Computed values

| Formula | Case | Functional | Remark | Log10 of the prefactor of the reaction from the adsorbed state in s⁻¹ (250 °C) | Log10 of the rate constant of the reaction from the adsorbed state in s⁻¹ (250 °C) |
|---|---|---|---|---|---|
| a-Si$_3$N$_4$ with an areal density of 4.3 per nm² for NH$_2$ and 4.3 per nm² for NH | reaction N-H* + Ru(PhEt)(Et-chd) → N-Ru(Et-chd)(PhEt·H)* (Ru(PhEt)(Et-chd) = (1-ethyl-1,4-cyclohexadiene)(ethylbenzene)ruthenium) at a full inhibitor layer of acetylacetone (enol) (bound by Hacac + NH2* → C5H7O2* + NH3; 3.4 per nm²), lateral cell area 1.16 nm², under 10 Pa of gas | transition-state theory on r2SCAN+rVV10 | not checked against measurements; crowded by its periodic images; from a constrained structure, not a true saddle; its edge-sharing tetrahedra may be unusually reactive; one patch of a glass that a learned potential made; the slab has a lower form; with estimated vibrations | 12.6 | -65.4 |
| clean tungsten (110) surface | reaction HfCp(NMe2)3 → Hf(C5H5)(NMe2)2* + NMe2* (HfCp(NMe2)3 = (cyclopentadienyl)tris(dimethylamido)hafnium) at a full inhibitor layer of 3-hexyne (bound by hexyne → C6H9* + ½ H2; 3.4 per nm²), lateral cell area 1.48 nm², under 10 Pa of gas | transition-state theory on r2SCAN+rVV10 | not checked against measurements; from a constrained structure, not a true saddle; the inhibitors move aside, over an unknown barrier; with estimated vibrations | 8.2 | -37.1 |
| clean ruthenium (0001) surface | reaction benzotriazole → C6H4N3* + H* (by C-H scission), lateral cell area 1.01 nm², under 10 Pa of gas | transition-state theory on r2SCAN+rVV10 | this method missed its lab check on sticking probabilities; with estimated vibrations | 13.4 | 5.4 |
| amorphous Al2O3 with 7.2 OH per nm² | reaction OctSH → C8H17S* + H* (by S-H scission; OctSH = 1-octanethiol), 2.22 nm² cell, gas at 10 Pa | transition-state theory on r2SCAN+rVV10 | this method missed its lab check on sticking probabilities; one patch of a glass that a learned potential made; the slab has a lower form; with estimated vibrations | 12.1 | 6.3 |